With r²SCANh, we obtain for Li2ZnO2 [P2/m] a volume of 9.4 Å^3/atom.

With r²SCAN+U, we obtain for CoB$_{2}$O$_{4}$ [C2/c] a degree of spin polarisation of a current flowing in the best direction of 0.0 %, a largest altermagnetic band splitting of 0.00 eV and an average AM spin splitting of 0.000 eV.

As measured, BiSeBr (Pnma) has a density of 6.94 g/cm³ (298 K, X-ray). Calculations on BiSeBr [Pnma] with r2SCAN yield a density of 6.35 g/cm3, a formation energy ΔE$_{cp}$ relative to the most competing phases of -19 meV/atom and a cohesive energy of 2.68 eV atom⁻¹.

Calculations on Pb$_{2}$ZnWO$_{6}$ [Pmn2$_{1}$] with HSE06 yield a calculated E$_{gap}$ of 3.60 eV.

With PBE, we obtain for Tb$_{3}$Hf$_{2}$B$_{10}$ [P6/mmm] (remark: 4f moments left out) a net magnetization of 0.00 μB per atom.

Calculations on Mn$_{2}$VF$_{6}$ [P312] with r²SCAN+U yield a density of 4.01 g/cm3 and a formation energy ΔE$_{cp}$ relative to the most competing phases of 26 meV/atom.

Calculations on simple hexagonal graphite (C) with r²SCAN+D3 yield a net magnetization of 0.00 μB per atom.

With r2SCAN, we obtain for Ba$_{3}$CaBi$_{2}$ [P4/mmm] a volume of 42.3 Å^3/atom.

Calculations on CsLiWO$_{4}$ [P6$_{3}$] with PBE yield a formation energy of -2.28 eV atom⁻¹.

With PBEsol, we obtain for ScV$_{4}$C$_{4}$ [I4/m] a volume of 10.3 Å^3/atom.

With r²SCAN+rVV10, we obtain for Sr$_{3}$Cd$_{2}$As$_{4}$ [C2/m] a formation energy of -1.01 eV atom⁻¹.

Calculations on KOH·2H2O [P4mm] with PBEsol, quasi-harmonic to first order yield an average linear thermal expansion coefficient at 300 K (PBEsol) of 46.3 10⁻⁶/K, a Grüneisen γ (PBEsol, 300 K) of 0.90 and a PBEsol thermal pressure coefficient at 300 K of 2.07 MPa/K.